First-principles data

Crystal & Symmetry & Case & Theory & Remark & Result & expt. \\
\hline
NbRh2 & Fd-3m, no. 227 & - & SCAN & - & density of states N(E) averaged over approximately EF ± 0.2 eV 1.368 states/eV per atom & - \\
CaLiBi & I4/mmm, no. 139 & - & TPSS & - & density of states N(E) averaged over approximately EF ± 0.2 eV 0.314 states/eV per atom & - \\
Na2HgBr2I2 & P1, no. 1 & in the unit cell of Ag2HgBr2I2 & HSE03+SOC & - & calculated minimum direct band gap 2.819 eV & - \\
Mg3Ir2RhSi3 & P-62m, no. 189 & - & PBEsol & - & bulk modulus K 150 GPa & - \\
SrMoF6 & P312, no. 149 & -0.8% equibiaxial strain in (11-20) & r2SCAN & without LO-TO splitting & highest-frequency Γ mode without LO–TO splitting 616 cm-1 & - \\
Rh2B3 & P63/mmc, no. 194 & - & PBEsol & - & stiffness matrix element C33 579.5 GPa; stiffness matrix element C44 132.3 GPa; ν (Hill average) 0.356; longitudinal sound speed in the polycrystalline material 6.903 km s⁻¹; speed of sound (shear waves, polycrystal) 3.264 km s⁻¹; Debye temperature (elastic) 514.7 K & - \\
Tl2TiBr6 & C2/m, no. 12 & - & HSE06 & - & calculated Eg 2.55 eV & - \\
NaCl & P63/mmc, no. 194 & - & HISS & - & calculated Eg 6.79 eV & NaCl (Fm-3m): band gap = 8.75 eV \\
La3In2 & Immm, no. 71 & - & r2SCAN+SOC & - & density of states N(E) averaged over approximately EF ± 0.2 eV 0.781 states/eV per atom & - \\
SnWMoS6 & Cm & - & rVV10 & - & GH 22.37 GPa; modulus of elasticity (Hill average) 56.78 GPa; ν (Hill average) 0.269 & - \\
BaSrCa2Au4Zn4 & C2/m & - & vdW-DF3-opt1 & - & density of states N(E) averaged over approximately EF ± 0.4 eV 0.567 states/eV per atom & - \\
La5AuS8 & I-4 & - & PBEsol & - & minimum optical phonon frequency ω_min at the Γ point (imaginary modes negative) -37.38 cm-1; orientationally averaged electronic relative permittivity εr,∞ 9.954; n_avg (long-wavelength limit, mean over directions) 3.155 & - \\